First-principles data

compound	space group	system	method	result
Na2GeVO5	#129	bands: r2scan	DFT-r2SCAN	frontier d-band width W 0.30 eV; largest transfer integral within the frontier d-band manifold 0.023 eV; spread in frontier d-orbital energies εd 0.00 eV
double perovskite Ca2FeSbO6	-	-	DFT-PBEsol	frontier d-band width W 2.11 eV; largest transfer integral within the frontier d-band manifold 0.164 eV; spread in frontier d-orbital energies εd 1.24 eV
Sr2ZrNbO6	#14	bands: r2scan	DFT-r2SCAN	frontier d-band width W 1.70 eV; largest transfer integral within the frontier d-band manifold 0.201 eV; dimensionality of the network of ions linked by large transfer integrals 3; spread in frontier d-orbital energies εd 0.11 eV
Li2CoBr2Cl2	#65	bands: r2scan	DFT-r2SCAN	frontier d-band width W 2.22 eV; largest transfer integral within the frontier d-band manifold 0.164 eV; spread in frontier d-orbital energies εd 1.62 eV
TbCrO4	P21/c	bands: r2scan	DFT-r2SCAN	frontier d-band width W 0.63 eV; largest transfer integral within the frontier d-band manifold 0.077 eV; dimensionality of the network of ions linked by large transfer integrals 3; spread in frontier d-orbital energies εd 0.11 eV
β-TiCl3	-	bands: r2scan	DFT-r2SCAN	frontier d-band width W 3.79 eV; largest transfer integral within the frontier d-band manifold 0.681 eV; spread in frontier d-orbital energies εd 1.74 eV
alpha-FeSO4	-	-	DFT-PBEsol	frontier d-band width W 2.07 eV; largest transfer integral within the frontier d-band manifold 0.170 eV; spread in frontier d-orbital energies εd 1.04 eV
NaAgF3	#62	bands: r2scan	DFT-r2SCAN	frontier d-band width W 1.21 eV; largest transfer integral within the frontier d-band manifold 0.190 eV; dimensionality of the network of ions linked by large transfer integrals 1; spread in frontier d-orbital energies εd 0.00 eV
Sr2FeO3Br	#129	bands: r2scan	DFT-r2SCAN	frontier d-band width W 4.89 eV; largest transfer integral within the frontier d-band manifold 0.498 eV; spread in frontier d-orbital energies εd 2.27 eV
spinel ZnFe2O4	#227	bands: r2scan	DFT-r2SCAN	frontier d-band width W 3.80 eV; largest transfer integral within the frontier d-band manifold 0.280 eV; spread in frontier d-orbital energies εd 2.48 eV
Cs2AgMoCl6	Fm-3m	bands: r2scan	DFT-r2SCAN	frontier d-band width W 0.27 eV; largest transfer integral within the frontier d-band manifold 0.031 eV; spread in frontier d-orbital energies εd 0.00 eV
CoF2·2H2O	Imm2	-	DFT-PBEsol	frontier d-band width W 2.21 eV; largest transfer integral within the frontier d-band manifold 0.331 eV; spread in frontier d-orbital energies εd 1.07 eV
Rb2MnF5	P4/mmm	bands: r2scan	DFT-r2SCAN	frontier d-band width W 3.15 eV; largest transfer integral within the frontier d-band manifold 0.392 eV; spread in frontier d-orbital energies εd 2.64 eV
NaTl2MoF6	#225	bands: r2scan	DFT-r2SCAN	frontier d-band width W 0.14 eV; largest transfer integral within the frontier d-band manifold 0.013 eV; spread in frontier d-orbital energies εd 0.00 eV
MgTiSeCl3	#156	bands: r2scan	DFT-r2SCAN	frontier d-band width W 1.41 eV; largest transfer integral within the frontier d-band manifold 0.274 eV; dimensionality of the network of ions linked by large transfer integrals 2; spread in frontier d-orbital energies εd 0.15 eV
Li3CrF6	#163	-	DFT-PBEsol	frontier d-band width W 0.11 eV; largest transfer integral within the frontier d-band manifold 0.014 eV; spread in frontier d-orbital energies εd 0.01 eV
CrI2	C2/m	-	DFT-PBEsol	frontier d-band width W 1.53 eV; largest transfer integral within the frontier d-band manifold 0.172 eV; spread in frontier d-orbital energies εd 0.46 eV
Cu(OH)F	#7	-	DFT-PBEsol	frontier d-band width W 1.53 eV; largest transfer integral within the frontier d-band manifold 0.164 eV; spread in frontier d-orbital energies εd 0.00 eV
Cu2V3Cl8	#166	-	DFT-PBEsol	frontier d-band width W 1.21 eV; largest transfer integral within the frontier d-band manifold 0.206 eV; dimensionality of the network of ions linked by large transfer integrals 2; spread in frontier d-orbital energies εd 0.11 eV
Li3MnO4	#31	bands: r2scan	DFT-r2SCAN	frontier d-band width W 0.35 eV; largest transfer integral within the frontier d-band manifold 0.037 eV; spread in frontier d-orbital energies εd 0.01 eV
VBr3	#2	bands: r2scan	DFT-r2SCAN	frontier d-band width W 0.73 eV; largest transfer integral within the frontier d-band manifold 0.126 eV; spread in frontier d-orbital energies εd 0.09 eV
V4SeS8I4	#129	bands: r2scan	DFT-r2SCAN	frontier d-band width W 0.72 eV; largest transfer integral within the frontier d-band manifold 0.125 eV; dimensionality of the network of ions linked by large transfer integrals 2; spread in frontier d-orbital energies εd 0.00 eV
KTiF4	#123	-	DFT-PBEsol	frontier d-band width W 1.69 eV; largest transfer integral within the frontier d-band manifold 0.209 eV; spread in frontier d-orbital energies εd 0.05 eV
ZrVF6	Fm-3m	-	DFT-PBEsol	frontier d-band width W 0.47 eV; largest transfer integral within the frontier d-band manifold 0.059 eV; spread in frontier d-orbital energies εd 0.00 eV
CrCl2F	#71	-	DFT-PBEsol	frontier d-band width W 1.26 eV; largest transfer integral within the frontier d-band manifold 0.168 eV; spread in frontier d-orbital energies εd 0.19 eV
TiIBr2	#63	bands: r2scan	DFT-r2SCAN	frontier d-band width W 1.08 eV; largest transfer integral within the frontier d-band manifold 0.161 eV; spread in frontier d-orbital energies εd 0.12 eV
NaAgZr2F11	#2	bands: r2scan	DFT-r2SCAN	frontier d-band width W 0.14 eV; largest transfer integral within the frontier d-band manifold 0.024 eV; spread in frontier d-orbital energies εd 0.00 eV
CuHBr2F	#62	bands: r2scan	DFT-r2SCAN	frontier d-band width W 1.60 eV; largest transfer integral within the frontier d-band manifold 0.137 eV; spread in frontier d-orbital energies εd 0.00 eV
beta-Cu2P2O7	-	-	DFT-PBEsol	frontier d-band width W 2.45 eV; largest transfer integral within the frontier d-band manifold 0.303 eV; spread in frontier d-orbital energies εd 1.28 eV